[hybrid DFT (HSE06)] CaLaCuTe3 in P21/m, monoclinic, (001) facet, 9.6 Å film: electron affinity = 3.62 eV
[mBEEF] CuGaTe2 in P3m1, trigonal, (11-20) facet, 8.5 Å film: electron affinity = 4.27 eV
[LAK] Sn3PtS8 in R-3m, rhombohedral, sheet, 1 layer: electron affinity = 4.89 eV
[DFT (PBEsol)] Tl2MnCl2Br4 in I4/mmm, tetragonal, (101) facet, 22.8 Å film: electron affinity = 5.73 eV
[DFT (LDA)] InGa2AlSe6 in C2/c, (001) surface, 6.5 Å film: electron affinity = 4.55 eV
[DFT (r2SCAN)] AmCl3 in P63/m, (0001) surface, 8.2 Å film: electron affinity = 6.07 eV
[hybrid DFT (HSE06)] SrAsH in P21/m, monoclinic, (110) facet, 9.5 Å film: electron affinity = 2.38 eV
[MS-B86bl] Hf2SnS5Se, neutral Hf vacancy (VHf) (next to 6 S) in a sheet, 27-atom cell (remark: doubtful): electron affinity = 4.92 eV
[HISS] CsNaTe in P4/nmm, (100) surface, 5.2 Å film: electron affinity = 0.99 eV
[r2SCAN+SOC] SrCuAs in P63/mmc, hexagonal, (11-20) facet, 6.3 Å film: electron affinity = 3.36 eV
[DFT (PBEsol)] Cs2LuAgF6 in Fm-3m, cubic, (110) facet, 12.9 Å film: electron affinity = 3.30 eV
[hybrid DFT (HSE06)] CdZnO2 in Cmc21, (110) surface, 9.1 Å film (remark: doubtful: the cells may differ in a second way, such as a distortion that only some of them made, so their differences needn't come from the stated change): electron affinity = 4.54 eV
[DFT (PBEsol)] Cs2Al2P2S in C2/m, monoclinic, (110) facet, 11.2 Å film: electron affinity = 1.34 eV
[PBEsol+D3(BJ)] CuBSSe in Cc, monoclinic, (010) facet, 7.2 Å film: electron affinity = 3.93 eV
[TASK] orthorhombic AgInSe2, (010) facet, 12.8 Å film: electron affinity = 4.03 eV
[DFT (PBEsol)] HfO2 in Pbcn, orthorhombic, (001) facet, 10.4 Å film: electron affinity = 2.96 eV; vs experiment: HfO2 (phase not stated): electron affinity = 2.5 eV
[HSE12] In5GaTeSe5, sheet (remark: doubtful): electron affinity = 3.90 eV
[rVV10] HgSbTeI in Cm, (010) surface, 10.6 Å film: electron affinity = 4.21 eV
[DFT (r2SCAN)] GaAl3P3As in P3m1, (11-20) surface, 3.9 Å film: electron affinity = 3.67 eV
[DFT (LDA)] SrPtTeO6 in P312, trigonal, (11-20) facet, 10.5 Å film: electron affinity = 5.48 eV
[r2SCAN+rVV10] La2NiTiO6 in P21/c, (010) surface, 5.5 Å film: electron affinity = 3.05 eV
[hybrid DFT (HSE06)] In4GaP4As in Imm2, orthorhombic, (100) facet, 4.1 Å film: electron affinity = 3.63 eV
[DFT (PBEsol)] Rb2OsO4 in I-42m, tetragonal, (101) facet, 5.1 Å film: electron affinity = 2.37 eV
[DFT (r2SCAN)] Sc5SbSe5 in C2/m, monoclinic, (100) facet, 5.8 Å film: electron affinity = 3.61 eV
[hybrid DFT (HSE06)] ordered Mg0.2Cd0.8Se in Cm, monoclinic, (010) facet, 6.4 Å film: electron affinity = 3.71 eV
[TASK] BeP2 in P21/c, monoclinic, (001) facet, 10.3 Å film: electron affinity = 4.79 eV
[DFT (r2SCAN)] NiO2, F-for-O substitution (FO) in a sheet, 1 in 24 (remark: doubtful): electron affinity = 7.26 eV
[DFT (r2SCAN)] Cs2NiH4 in I4/mmm, tetragonal, (100) facet, 9.1 Å film: electron affinity = 1.61 eV
[optB86b-vdW] ordered Si0.5Ge0.25Sn0.25 in Fmm2, orthorhombic, (110) facet, 13.0 Å film, hydrogen-capped: electron affinity = 4.08 eV
[DFT (LDA)] MgZn3S3Se in P3m1, trigonal, (11-20) facet, 3.9 Å film: electron affinity = 3.40 eV
[hybrid DFT (HSE06)] Fr2RbNbTe4 in I-42m, tetragonal, (100) facet, 13.8 Å film (remark: doubtful: the cells may differ in a second way, such as a distortion that only some of them made, so their differences needn't come from the stated change): electron affinity = 3.42 eV
[sX-LDA] B2PSb in R3m, (11-20) surface, 6.9 Å film: electron affinity = 4.74 eV